ωB97M-V//r2SCAN+rVV10 run on ZnF2(110) surface, reaction Zn(CH3)* + F* + Al(CH3)3(g) → Zn(CH3)2* + AlF(CH3)2(g) at a top Zn atom (originally bonded to 5 F), 1.65 nm² surface cell (remark: not checked against measurements; a state may be metastable) finished: reaction energy for uptake of the ligand = 0.70 eV
rev-vdW-DF2//r2SCAN+rVV10 run on Co(CO)3(NO) adsorption complex on OH-covered amorphous HfO2, with 6.7 OH groups/nm², adsorbed without dissociation, 0.84/nm² (remark: not checked against measurements; one small patch, and a learned potential made the glass) finished: Ead (negative values indicate attraction to the surface) = -0.51 eV
r2SCAN run on substitutional Si on an In site with added H near the amorphous Al2O3/amorphous In3GaZn2O8 interface, in the amorphous In3GaZn2O8, 2.3 Å away from interface 1 (remark: one site in one model; shallow levels aren't counted; includes a wider rearrangement of the stack) finished: equilibrium charge state over the entire bandgap of amorphous In3GaZn2O8 = 2 e
RPBE run on As substituting for Si at the Σ11 (113)[1-10] symmetric tilt grain boundary in fluorite NiSi2, one solute atom per 0.72 nm² (remark: not checked against measurements) finished: min E_seg vs. substitutional solute in bulk NiSi2 (E_seg < 0: segregation favored) = -0.45 eV
LAK + Boltzmann transport with a constant mean free path run on NiP (Pbca), r2SCAN structure, axes a < c < b (remark: not checked against measurements) finished: three-axis-averaged transverse orbital Δρ/ρ(0) at Bℓ = 100 T nm (ℓ the mean free path) = 1.4 %, three-axis-averaged transverse orbital Δρ/ρ(0) at Bℓ = 1000 T nm (ℓ the mean free path) = 63 %, longitudinal orbital MR (three-axis average, field × mean free path = 100 T nm) = 0.38 %, longitudinal orbital MR (three-axis average, field × mean free path = 1000 T nm) = 8.0 %
HSE06 run on hexagonal La2O3 (P-3m1, trigonal), Cu substitutional on La (CuLa), lowest-energy structure taken separately for each charge (remark: the supercell may bias an open shell's anisotropy; not checked against measurements) finished: lowest principal elastic dipole moment at charge -1 and EF = Ev (positive sign: defect expands the lattice) = -6.5 eV, middle of the three eigenvalues of the elastic dipole P, charge state q = -1, Fermi level pinned at the VBM, P > 0 for expansion = 0.4 eV, maximum principal elastic dipole, charge -1, EF − E_VBM = 0 (positive for expansion) = 3.1 eV
HISS run on alpha-Al2O3, Sb substitutional on Al (SbAl), spin-polarized, total moment 1 μB at charge state -3 and 0 μB at charge state -4, not the lowest-energy structure but a metastable one at charge state -4 (remark: one charge is never the lowest (negative U); an unsure charge correction) finished: generalised configuration coordinate offset ΔQ between the -3 and -4 charge states = 3.05 amu^½ Å, largest atomic displacement between the -3 and -4 charge states = 0.23 angstrom
LAK on r2SCAN geometries run on a-In–Ga–Zn–O with cation ratio In:Ga:Zn = 5:1:3, Zn atom (bonded to 4 O at 1.91 to 2.31 Å), pristine, quenched model 4 (remark: such values missed their lab check; a learned potential made the glass) finished: ⁶⁷Zn NQCC (C_Q) = 35.8 MHz
r2SCAN-D4//PBE0-D3(BJ) run on the gas-phase reaction CH3CH(CH3)CH3 → CH3CHCH3 + CH3 finished: ΔH_rxn at 298 K = 327.4 kJ mol⁻¹
r2SCAN+rVV10 run on polar orthorhombic (Pca21) Hf0.5Zr0.5O2 with Cd on 3.12% of the cation sites and compensating vacancies on 1.56% of the O sites, stress-free, one quasi-random Zr16Hf15CdO63 cell, uniform polarization reversal with the polar and spacer layers swapping roles (remark: the band's highest image may be no saddle; another path to the same state is lower) finished: V‡ per cation site = 36.19 Å^3, theoretical Eg (at the transition state) = 3.6 eV
ωB97M-V/C-PCM//B3LYP-D4 run on H3PO4-promoted hydrolytic cleavage of the Si–O bond of Si(NHSiH3)2(OH)-OSiH3 (a cluster representing silicon oxynitride) in water, microsolvated by 3 extra waters, 1 mol/L etchant, associative route (remark: this method missed its lab check) finished: G_rel of the product complex (25 °C, reference: infinitely separated reactants) = 43.1 kJ mol⁻¹
r2SCAN with HSE06 band edges run on trigonal LiNbO3, Sn substitutional on Nb (SnNb), under the most favourable growth conditions for the dopant, Δμ_Sn = -3.41 eV and Δμ_Nb = -7.72 eV relative to the elemental phases (remark: not checked against measurements) finished: defect formation energy ΔHD,q (q = +3, EF = EV) = -0.85 eV, defect formation energy ΔHD,q (q = +2, EF = EV) = 0.43 eV, defect formation energy ΔHD,q (q = +1, EF = EV) = 1.53 eV, defect formation energy ΔHD,q (q = -1, EF = EV) = 3.22 eV, formation energy with the Fermi level at midgap = 0.71 eV